Simulation summary

formula & symmetry & functional & result \\
\hline
LiBTeO₅ & Cc & DD-RSH-CAM with spin-orbit coupling & calculated VBM–CBM gap 6.14 eV \\
NaCuHgHfO₄ & P2/c & HSE06 & E_f -1.86 eV atom⁻¹ \\